First-principles data

| crystal | symmetry | system | observed | theory | remark | result |
|---|---|---|---|---|---|---|
| ordered Ta0.5Nb0.5Fe2Pt | P4/mmm, No. 123 | superlattice with 1/1 periodicity | - | PET-OMat-S (machine-learned potential) | - | formation energy from the elements -0.29 eV/atom |
| Cu2AlFeS4 | I-4 | - | - | r2SCAN+SOC | - | electronic DOS in a window of about ±0.4 eV centered on the Fermi energy 0.282 states/eV per atom; maximum local spin moment 3.595 μB; maximum absolute site-resolved orbital moment m_orb 0.038 μB |
| CaLiGa3 | I-4m2, No. 119 | - | - | r2SCAN meta-GGA | - | electronic DOS in a window of about ±0.4 eV centered on the Fermi energy 0.329 states/eV per atom |
| Ga2AlInPAs3 | Pmm2 | 2 + 2 superlattice | - | HSE06 hybrid DFT | - | average distance between In and its 4 nearest neighbours 2.582 angstrom |
| BaSrMg2O8 | C2 | 1 + 1 superlattice | - | DFT (PBEsol) | - | electron effective mass m* 1.82 m_0 |
| ordered CaCd0.5Zn0.5SeS | Pmm2, No. 25 | superlattice with 1/1 periodicity | - | DFT (PBEsol) | - | average volume per atom 27.6 Å3/atom |
| Co2TeSeS2 | P21 | 2 + 2 superlattice | - | PBEsol+DMFT | - | maximum instantaneous local moment of a d shell 1.447 μB |
| LiRuNiGa | F-43m, No. 216 | - | - | DFT (PBEsol) | - | computed energy band gap 0.00 eV |
| ordered Cs0.5K0.5AuCl4 | P-1, No. 2 | superlattice with 2/2 periodicity | - | PET-OMAD-S+D3(BJ) (machine-learned potential) | - | average volume per atom 26.9 Å3/atom |
| Mo2RuPtSi2 | Pmc21, No. 26 | superlattice with 1/1 periodicity | - | SOGGA | doubtful: it includes the strain energy of another functional's geometry | formation energy from the elements -0.55 eV/atom |
| ordered Mg0.5Zn0.25Cd0.25S0.25Se0.75 | Cm, No. 8 | superlattice with 2/2 periodicity | - | DFT (PBEsol) | - | hole effective mass mh* harmonically averaged over directions 0.383 m_0 |
| ordered Zr2Si0.5Ge0.5 | P4/mbm, No. 127 | superlattice with 2/2 periodicity | - | HSE06 hybrid DFT | - | electronic DOS in a window of about ±0.4 eV centered on the Fermi energy 0.346 states/eV per atom |
| Ni2AsSe2 | - | 2D sheet, double layer, interlayer rotation 180°, Se–Se eclipsed across the interface | - | DFT-LDA | - | work function Φ 5.39 eV |
| Sc2Ti2GaGe | P4/nmm | 2 + 2 superlattice | - | r2SCAN meta-GGA | - | formation energy from the elements -0.65 eV/atom |
| LuOBr | - | sheet | - | HISS+SOC | - | computed min. direct gap 5.611 eV |
| KAu2As | I-42d, No. 122 | - | - | SCAN | doubtful | electron effective mass m* 0.29 m_0 |
| ordered Sr0.5Ca0.5Co2Ga2 | P2/c, No. 13 | superlattice with 2/2 periodicity | - | HSE06 hybrid DFT | - | average volume per atom 17.5 Å3/atom |
| TiNbMoCu | Pmmm | 1 + 1 superlattice | - | BEEF-vdW | - | average volume per atom 15.8 Å3/atom |
| chalcopyrite CdSiP2 | - | - | a = 5.678, c = 10.423 Å (tetragonal), density = 3.97 g/cm³ (chalcopyrite, pycnometric) | HSE06 hybrid DFT | - | lattice parameter along the a axis 5.691 angstrom; cell length c 10.47 angstrom; crystal density 3.964 g/cm3; average distance from each atom to its closest neighbor 2.331 angstrom; average distance between P and its 4 nearest neighbours 2.410 angstrom |
| BaCuSi2 | Cmcm, No. 63 | - | - | HSE06 hybrid DFT | - | average volume per atom 21.3 Å3/atom |
| MnCo3Al4 | P4/mmm, No. 123 | - | - | DFT-LDA | - | average volume per atom 11.2 Å3/atom |
| ZrTiSe2H2Br2 | R3m | 1 + 1 superlattice | - | r2SCAN+D3(BJ) | - | average volume per atom 17.9 Å3/atom |
| ZrNb2N | P4/nmm, No. 129 | - | - | LAK | - | electronic DOS in a window of about ±0.4 eV centered on the Fermi energy 0.763 states/eV per atom |
| HfNbPt2Ge2 | Pmn21, No. 31 | - | - | DFT (PBEsol) | - | average volume per atom 16.1 Å3/atom |
| ordered Pt2AgIn0.5Ga0.5 | P4/mmm, No. 123 | superlattice with 1/1 periodicity | - | WC | - | electronic DOS in a window of about ±0.4 eV centered on the Fermi energy 0.274 states/eV per atom |
| PtSiGe | P4/mmm, No. 123 | superlattice with 2/2 periodicity | - | r2SCAN meta-GGA | - | formation energy from the elements -0.36 eV/atom |
| IrCo4 | C2/m, No. 12 | - | - | mBEEF | - | electronic DOS in a window of about ±0.4 eV centered on the Fermi energy 0.782 states/eV per atom; spin polarization near EF -36.28 %; maximum local spin moment 1.887 μB |
| Ca2Eu2As2O | I4/mmm | 1 + 1 superlattice | - | DFT (PBEsol) | - | average volume per atom 22.8 Å3/atom |
| Ti3Al | Pmmn, No. 59 | - | - | DFT-LDA | - | electronic DOS in a window of about ±0.4 eV centered on the Fermi energy 1.103 states/eV per atom |
| Co2PtPdSi2 | P-4m2, No. 115 | - | - | r2SCAN meta-GGA | - | computed energy band gap 0.00 eV |
| SrCaPd2Ga | P2, No. 3 | superlattice with 2/2 periodicity | - | r2SCAN meta-GGA | - | average distance between Sr and its 15 nearest neighbours 3.452 angstrom; average distance between Ca and its 15 nearest neighbours 3.426 angstrom |
| Zr2Sc2Co3Ga | P4mm, No. 99 | superlattice with 2/2 periodicity | - | MACE-MPA-0 (machine-learned potential) | - | average volume per atom 16.7 Å3/atom |